First-principles data

TlI (thallium iodide) (F-43m) was studied in r2SCAN (remark: doubtful: it includes the strain energy of another functional's geometry), where its E − E(CsCl-type) equals 124.9 meV/atom.
CrB-type CuZr was studied in PET-OMat-S (machine-learned potential), where its E − E(CsCl-type) equals -22.55 meV/atom.
NbRu (P4/mmm) was studied in SevenNet-l3i5 (machine-learned potential), where its E − E(CsCl-type) equals -3.85 meV/atom.